DFT results

crystal	symmetry	case	functional	lattice strain Δd/d0 of the (0001) planes [%]
Al₃In₂As₃P₂	R3m	-0.5% isotropic strain within the (0001) plane	r²SCAN	0.265
Al₅PBi₂Sb₂	R3m	+0.8% isotropic strain within the (0001) plane	r²SCAN	-0.392